We ran optB86b-vdW on r2SCAN geometries on manganese substituting for phosphorus in MoP in P-6m2 (remark: not checked against measurements) and found that its solution energy (against bulk Mn and bulk P) is 3.23 eV. When an O atom (bonded to 2 In and 2 Ga; 3.22 Å from the defect) at an O vacancy (charge 0; the missing O was bonded to 2 In and 2 Ga; nearest metals Ga at 1.6 Å, In at 2.1 Å, Ga at 2.2 Å, In at 2.4 Å and Ga at 3.4 Å) in amorphous oxide of In and Ga in the atomic ratio 2:1 is calculated with HSE06 on r2SCAN geometries (remark: such values missed their lab check; a learned potential made the glass; the structure isn't a minimum in HSE06; the sign means little, as η is near 1), the quadrupole coupling C_Q of ¹⁷O is 2.41 MHz. When the tantalum interstitial in 4H-SiC (4H polytype, charge +2, spin 1/2, about Cs symmetry, nucleus: Si with 3 C at 1.76 to 1.92 Å and 1 Ta at 2.26 Å, 2.26 Å from the atom with the most spin) is calculated with HSE06 (remark: the isotropic part lacks core polarization), the principal ²⁹Si hyperfine value (smallest in size) is 7.30 MHz, the principal ²⁹Si hyperfine value (middle in size) is 8.11 MHz and the principal ²⁹Si hyperfine value (largest in size) is 15.8 MHz. When a C atom (in C8H13Pt; bonded to H and 2 C, and to 2 Mo of the surface) of the adsorbed product of the step Pt(MeCp)Me3 → Pt(MeCp)Me2* + Me* on pristine Mo(110) (areal coverage of 0.89 per square nanometer) is calculated with r2SCAN ΔSCF on r2SCAN+rVV10 geometries (remark: not checked against measurements; the product may have lower forms), the core-level C 1s binding-energy shift (relative to C bonded to H, 2 C and Pt in gaseous Pt(MeCp)Me3, C-C 1.43 Å, C-Pt 2.33 Å, after adding the adsorbate-free surface's work function) is -1.25 eV, the initial-state part of the C 1s shift (relative to C bonded to H, 2 C and Pt in gaseous Pt(MeCp)Me3, C-C 1.43 Å, C-Pt 2.33 Å, after adding the adsorbate-free surface's work function) is 1.23 eV and the final-state (screening) part of the C 1s shift (relative to C bonded to H, 2 C and Pt in gaseous Pt(MeCp)Me3, C-C 1.43 Å, C-Pt 2.33 Å, after adding the adsorbate-free surface's work function) is -2.48 eV. When a C atom (in CH3Zn; bonded to 3 H and Zn) of reacted ZnMe2 (split into CH3ClZn (with Cl from the slab, with no bond to the surface) and CH3 (on Si)) on Si(100)-(2×1), with one Cl on each dimer atom (coverage 0.85 per nm²) is calculated with r2SCAN on r2SCAN+rVV10 geometries (remark: other products may be lower), the Bader charge of C (ground state) is -0.29 e, the Bader charge of C (with the core hole, counting its charge) is -1.20 e and the adsorbate's gain of Bader electrons with the core hole (which overstates the charge transfer) is 0.23. We ran PBEsol on La-doped monoclinic HfO2 (P21/c) with La on 6.25% of cation sites and charge-compensating vacancies on 1.56% of O sites (polar-phase (001) in-plane lattice, ε∥ = +2%, this phase in its lowest-energy epitaxial orientation, single quasirandom Hf30La2O63 supercell) (remark: not checked against measurements) and found that its energy relative to the polar Pca21 film is -58.7 meV per formula unit. When an F atom (in C5HF4O2; bonded to C; one of 4 alike) of reacted hexafluoroacetylacetone (enol) (split into C5HF4O2 (on Ti), 2 × F (on Ti) and H (on Ti)) on pristine Ti(0001) (areal coverage of 0.84 per square nanometer) is calculated with r2SCAN+rVV10 (remark: other products may be lower), the bond length F-C is 1.32 Å and the height above the adsorbate-free surface's top heavy atom is 3.5 Å. We ran BEEF-vdW on rev-vdW-DF2 geometries on an ordered monolayer of the thiol C7H8S (R-SH → RS* + H*, R = benzyl, H* on a surface anion) on uncoated GaN(10-10) substrate (4.06 molecules per square nanometre, with 2 in the computational cell) (remark: not checked against measurements) and found that its reaction energy per molecule (from the uncoated surface and the gas, negative if favourable) is -2.73 eV.